DFT results

Within r2SCAN+rVV10, a Mo vacancy (V_Mo) close to the interface between amorphous HfO2 and the underlying monolayer MoS2 (in monolayer MoS2, 3.1 Å from interface 2, coordinated by 6 S) (remark: one site in one model; a metastable level in HSE06; the carrier is trapped on other atoms nearby; the same calculation in HSE06 missed its lab check) is found to have a (0/-1) charge transition level above the VBM of monolayer MoS2 of 0.71 eV.